Computed values

hafnium zirconium nitride HfZr2N (#5) by r²SCAN+SOC -> volume 18.0 Å³ per atom
intermetallic Hf3Rh (#225) by MS2 -> density of states within about 0.2 eV of the Fermi level 1.256 states/eV per atom, mean Fermi velocity 3.817 10⁵ m/s